Calculated properties

Co2PdNi2 in I4mm, no. 107 by DFT-LDA => lattice constant a 2.506 Å, lattice constant c 17.47 Å, mass per unit volume 10.34 g/cm3, average nearest-neighbor distance 2.428 Å, min. internuclear distance 2.392 Å
Mg2AsH in P4/mmm, no. 123, Se_As, 1 in 8 by PET-MAD-S 1.6 (machine-learned potential) => substitution energy E_sub -0.87 eV
Zr3SiO8 in P-43m, no. 215 by DFT (PBEsol) => lattice constant a 5.011 Å
MgFeF4 in Cmmm, no. 65 by r2SCAN meta-GGA => net spin moment 0.67 μB per atom
AsPTe3, isolated sheet by DFT (PBE) => lattice constant a 3.958 Å, cell parameter along the b axis 9.978 Å, thickness excluding van der Waals radii 5.989 Å
Hf2SSeTe2 in Cm by DFT-LDA => electronic density of states near the Fermi level (within about 0.4 eV) 0.193 states/eV per atom
Y2Al3As2 in C2/m by PET-MAD-S 1.6 (machine-learned potential) => atomic volume 20.3 Å3/atom
PdAl2 (311) surface in Fm-3m, no. 225, 8.9 Å film by DFT-LDA => work function Φ 4.54 eV
TiO2 (001) surface in Pnma, no. 62, 9.1 Å film by PBE+rVV10L => E_vac − E_CBM 4.15 eV; vs experiment: TiO2 (rutile, P42/mnm): electron affinity = 3.9 eV (approximate)
Li2ICl in P4/mmm by HSE06 hybrid DFT => computed band-gap energy 5.55 eV
CoNiCu in P3m1, (11-20) surface, 5.0 Å film by DFT (PBE) => average nearest-neighbor distance 2.398 Å, vertical distance between the film's topmost and bottommost nuclei 3.733 Å, min. internuclear distance 2.357 Å
delafossite PdCoO2 in R-3m, no. 166, Cu_Co, 1 in 7 by DFT-LDA => electronic density of states near the Fermi level (within about 0.4 eV) 0.545 states/eV per atom, total spin moment ms of the cell 0.002 Bohr magnetons, max. atomic spin moment ms 0.000 Bohr magnetons